Ta2NbB6 (P-31m), Pb substituting for Ta, 1 in 6 | MACE-MPA-0 (machine-learned potential) | substitution energy: 5.9 eV
CaZnHf2N4 (Cmcm), In dopant on a Zn site (InZn), 1 in every 4 substituted | PET-OMAD-S+D3(BJ) (machine-learned potential) | substitution energy: 2.5 eV
In8PAs6Sb (Fmm2), Ge substituting for In (next to 2 As, 1 P and 1 Sb), 1 in 16 | TM (remark: doubtful: it includes the strain energy of another functional's geometry) | substitution energy: 0.9 eV
Ta3Ti2VC6 (P-1), Mo dopant on a Ta site (Mo_Ta) (site 2 of 2), 1 in every 6 substituted | r2SCAN+SOC (remark: doubtful: it includes the strain energy of another functional's geometry) | substitution energy: 1.5 eV
La3Ru2Sn7 (P2/m), Al dopant on a Sn site (AlSn) (site 2 of 4), 1 in every 14 substituted | DFT (PBEsol) | substitution energy: 0.5 eV
TiSnPt2S8 (P2/m), Rh dopant on a Pt site (RhPt) (site 1 of 2), 1 in every 4 substituted | rVV10 | substitution energy: 0.2 eV
TiIrCo6 (P4/mmm), Pt dopant on an Ir site (PtIr), 1 in every 4 substituted | r2SCAN meta-GGA (remark: doubtful) | substitution energy: -0.2 eV
ZrTiIr (C2/m), Hf substituting for Zr, 1 in 12 | r2SCAN meta-GGA | substitution energy: 0.0 eV
Y4InSnC2 (P-6m2), Pb dopant on an In site (PbIn), 1 in every 4 substituted | DFT-LDA (remark: doubtful: it includes the strain energy of another functional's geometry) | substitution energy: -0.6 eV
Mg5Ag5Zn2 (C2/m), Sn dopant on a Zn site (SnZn), 1 in every 6 substituted | SOGGA11 | substitution energy: -0.5 eV
Mg2LaZnP3 (P63/mmc), As dopant on a P site (AsP) (3-fold site), 1 in every 18 substituted | DFT (PBEsol) | substitution energy: 0.1 eV
SnGe5 (P21/m), Si substituting for Sn, 1 in 8 | HSE06 hybrid DFT (remark: doubtful: it includes the strain energy of another functional's geometry) | substitution energy: -0.1 eV
Ca2IrAgC (P4/mmm), Pb dopant on an Ag site (PbAg), 1 in every 6 substituted | DFT (PBEsol) | substitution energy: -0.5 eV
K2As3 (Fmmm), Ba dopant on a K site (BaK) (8-fold site), 1 in every 12 substituted | vdW-DF-cx (remark: doubtful: it includes the strain energy of another functional's geometry) | substitution energy: -0.8 eV
Ta3B2 (P4/mbm), V substituting for Ta (12-fold site), 1 in 18 | HSE06 hybrid DFT (remark: doubtful: it includes the strain energy of another functional's geometry) | substitution energy: -0.3 eV
Ca2MgRuO6 (C2/m), Sr dopant on a Mg site (SrMg), 1 in every 4 substituted | HSE06 hybrid DFT (remark: doubtful: it includes the strain energy of another functional's geometry) | substitution energy: 1.4 eV